Simulation summary

Compound & Space group & System & Functional & Remark & Result \\
\hline
β-Sn3N4 & P63/m & +2% biaxial strain in the (0001) plane & PET-MAD-S 1.6 (machine-learned potential) & - & V/N 17.2 Å³ per atom \\
CsCl-type LiAg & Pm-3m & +2% uniaxial strain along [110] & vdW-DF-C09 & without LO-TO splitting & highest Γ-point phonon frequency 382 cm-1 \\